Calculated properties

formula, space group, functional, electron band mass [mₑ], measured
beta-cristobalite SiO2, I-42d, HSE06, 0.56, "SiO2 (amorphous): electron mass 0.5 m_e (film, tunnelling effective mass, thermally grown thin oxide, Fowler-Nordheim tunnelling)"
Cs2SnF4I2, I4/mmm, HSE06, 0.49, -